According to DFT-PBEsol, AlCu6Ti (Pmm2) has a R(589 nm) of 54.63 %, an index of refraction at 589 nm of 3.569, an absorption index k at 589 nm of 3.254, an index of refraction at 193 nm of 1.173 and an absorption index k at 193 nm of 2.093. According to DFT-PBEsol, O2W (Pbcn) (on the lattice of SnO2) has a R(589 nm) of 47.17 %, an index of refraction at 589 nm of 2.655, an absorption index k at 589 nm of 2.596, an index of refraction at 193 nm of 2.010 and an absorption index k at 193 nm of 1.093. According to DFT (LDA), A7 P (R-3m) (-1% biaxial strain in the (0001) plane) has a R(589 nm) of 62.22 %, an index of refraction at 589 nm of 4.624, an absorption index k at 589 nm of 4.162, an index of refraction at 193 nm of 1.010 and an absorption index k at 193 nm of 3.154. Experiment gives unstrained P (I-43m) a refractive index of 2.1442 (at 589 nm, isotropic form). At the TPSS level, MgPdAu6 (I4/mmm) (-2.4% biaxial strain in the (001) plane) shows a R(589 nm) of 63.13 %, an index of refraction at 589 nm of 1.703, an absorption index k at 589 nm of 3.343, an index of refraction at 193 nm of 1.454 and an absorption index k at 193 nm of 1.514.